Simulation summary

formula & symmetry & system & functional & remark & result \\
\hline
Ru & P6$_{3}$/mmc & under isotropic tensile stress & r2SCAN & past the first instability in r2SCAN & shortest Ru–Ru bond length at peak stress among bonds present in the unstrained crystal 2.97 Å; longest Ru–Ru bond length at peak stress (bonds as defined in the unstrained crystal) 3.13 Å \\
gas-phase dissociation HfCp → Hf + Cp & - & - & r2SCAN-D4//ωB97X-D3(BJ) & not checked against measurements; an atom's spin-orbit lowering may be too small & energy required to break the bond at T = 0 K 4.25 eV \\
amorphous SiO$_{2}$ bearing 4.1 OH per nm², with adsorbed XeF$_{2}$ & - & molecular adsorbate, areal density 0.69 nm⁻² & r2SCAN+rVV10 & one small patch, and a learned potential made the glass; the surface is metastable, as it has a lower form; at best metastable, as a reacted form is lower in r2SCAN+rVV10 & Bader net charge on the adsorbed molecule or its fragments 0.00 e; vacuum-level change caused by the adsorbate -0.04 eV \\
pristine AlN(10$\bar{1}$0) & - & C atom (bonded to H and 2 C; one of 5 alike) of intact adsorbed MgCp2, surface coverage 1.08 nm⁻² & r2SCAN ΔSCF on r2SCAN+rVV10 geometries & its lab check passed, but had no case like this; partly dissociated, with a bond stretched by over 18% & C 1s binding energy (referenced to the vacuum level of the adsorbate-free surface, calibrated to one measured line) 289.50 eV \\
Si4O5N2 on Si(001) & - & Si vacancy (charge -1; spin moment 1 μB; 1.8 Å into the Si from the interface; nearest its centre are O at 1.5 Å, Si at 2.3 Å and Si at 2.3 Å) in a stack & PBEsol on HSE06 geometries & atoms' shifts narrowly missed their lab check; one small model of the interface & change in Si 2p binding energy on introducing the defect (initial-state model, single-atom value, highest among 3 kinds of site 4.0 Å from the defect centre) -0.27 eV; initial-state contribution to the defect-induced Si 2p binding-energy shift of an atom 4.1 Å from the defect's center -0.48 eV; initial-state contribution to the defect-induced O 1s binding-energy shift of an atom 4.2 Å from the defect's center -0.12 eV \\
underdense amorphous InGaZnO$_{4}$ of density 5.24 g/cm³ & - & 24 Ga atoms, defect-free, melt-quenched sample 1 & r2SCAN with semicore states & such values missed their lab check; a learned potential made the glass & mean absolute ⁷¹Ga quadrupolar coupling constant C_Q over all sites 17.5 MHz; mean gallium-71 quadrupolar coupling magnitude C_Q for the 20 atoms with 4 oxygen nearest neighbours 17.6 MHz; mean gallium-71 quadrupolar coupling magnitude C_Q for the 4 atoms with 5 oxygen nearest neighbours 16.9 MHz \\
missing oxygen atom in amorphous In-Ga-Zn oxide with In, Ga and Zn in the atomic ratio 1:4:1 & - & - & HSE06 (relaxed in HSE06) & a learned potential made the glass; not checked against measurements; the RPA puts such levels lower in energy & spread (σ) between samples of the ε(+2/0) level, each charge at its own most stable site 0.19 eV \\
rutile GeO2 & P42/mnm & vacancy of Ge, charge -3, spin 1/2, about C1 symmetry, nucleus: O with 2 Ge at 1.77 to 1.78 Å, 2.79 Å from the atom with the most spin & HSE06 & - & ¹⁷O hyperfine coupling (A$_{xx}$ + A$_{yy}$ + A$_{zz}$)/3 -7.82 MHz; ¹⁷O anisotropic HFCC A$_{aniso}$ (A∥ = A$_{iso}$ + 2A_aniso) -3.45 MHz; local spin population from Voronoi analysis 0.018 electrons; s-projected spin magnetization within the atom's PAW sphere 0.001 electrons; integrated p spin density inside the atomic PAW sphere 0.016 electrons \\
step with initial state cyclo[CCCCHCHCH]* and final state CCHCHCHCC* on Ir (211) & - & - & rev-vdW-DF2 & this method missed its lab check & barrier height from the adsorbed reactant to the transition state 0.94 eV \\
the aqueous cleavage of the Si-F bond of SiF3-F by HO2⁻ (keeping its O-O bond) & - & 3 further explicit waters, etchant at 1 mol/L, associative path & LC-ωPBE-D3(BJ)/SMD//B3LYP-D4 & this method missed its lab check; the change with temperature is unreliable & log10 of the pseudo-first-order Eyring rate constant per bond in s⁻¹ at 80 °C and 1 mol/L etchant 3.0 \\
HfO$_{2}$/SiO$_{2}$ (IL)/Si(001) & - & Si atom (bonded to 1 P at 2.27 Å and 3 Si at 2.32 to 2.35 Å; bonded to the added P; 2.0 Å into the Si from the Si/SiO2 interface at the channel's upper face) at a Si dangling bond (backed by two Si and one O) with P in place of the Si (charge 0; 0.5 Å into the Si from the Si/SiO2 interface at the channel's upper face) in a stack & HSE06 ΔSCF & atoms' shifts narrowly missed their lab check; one small model of the interface; the frozen core made Si's shifts 12% too large in test molecules & Si 2p core-level binding-energy shift ΔE$_{B}$ from the average peak position inside the pristine silicon -0.10 eV \\
the Si vacancy on Ni-terminated δ-Ni2Si(100) & - & ideal cut, lowest-energy termination & PBEsol + transition-state theory with r2SCAN vibrations & the same calculation in r2SCAN missed its lab check on pure metals' adatoms; its lowest form is Ni vacancy plus Ni on Si's site; a lower path may exist & log10 of the defect diffusivity perpendicular to [010] in cm²/s at 300 °C -23.3; base-10 logarithm of the surface mass-transport coefficient δD in cm³ s⁻¹ across [010] at 100 °C, stoichiometric material -64.3; base-10 logarithm of the surface mass-transport coefficient δD in cm³ s⁻¹ across [010] at 300 °C, stoichiometric material -44.5; base-10 logarithm of the surface mass-transport coefficient δD in cm³ s⁻¹ across [010] at 400 °C, stoichiometric material -39.0 \\
CH$_{3}$C(C)CH$_{2}$_ads → CH$_{3}$C(C)CH_ads + H_ads on silicon-terminated TaSi$_{2}$(10$\bar{1}$2) & - & - & r2SCAN+rVV10//rev-vdW-DF2 & the same calculation in rev-vdW-DF2 missed its lab check; the surface itself rearranges & barrier height from the adsorbed reactant to the transition state 0.69 eV \\
antipolar orthorhombic (Pbca) HfO2 with Ce on 12.5% of the cation sites, with the dopants clustered on neighbouring sites & - & fully relaxed Hf$_{28}$Ce$_{4}$O$_{64}$ supercell & PBEsol & not checked against measurements & E − E_Pca2_1 -10.7 meV per formula unit \\
H-terminated Si$_{0.5}$Ge$_{0.5}$(100)-(2×1) (one H per dimer atom) & - & surface Si atom (bonded to H, Si and Ge, and to C of the adsorbate; 0.1 Å above the adsorbate-free surface's top heavy atom) beside reacted CO (inserted into a surface Ge-Si bond), surface coverage 0.82 nm⁻² & r2SCAN+rVV10 & one random arrangement of the alloy; other products may be lower & Si–H bond length 1.49 Å; Si-Si bond distance 2.36 Å; Si–Ge bond length 2.40 Å; Si–C bond length to the adsorbate 1.95 Å \\
clean W(110) & - & O atom (in CO; bonded to C, and to 2 W of the surface) of the adsorbed product of the step Mo(CO)6 → Mo(CO)5* + CO*, surface coverage 0.88 nm⁻² & RPBE ΔSCF on r2SCAN+rVV10 geometries & its lab check passed, but had no case like this; the product may have lower forms & O 1s core-electron binding energy (CEBE) from E$_{F}$ on a scale anchored to one measured line 531.84 eV \\